Computed values

formula & method & Ti height above the topmost atoms of the clean surface [Å] & Ti displacement from the ideal lattice site [Å] & minimum Ti–Mo interatomic distance [Å] & Bader charge on Ti [e] & maximal displacement magnitude among host atoms [Å] \\
\hline
single titanium solute atom on a substitutional site 5.2 Å below the (111) surface of molybdenum & rev-vdW-DF2 & -5.19 & 0.01 & 2.65 & 1.03 & 0.01 \\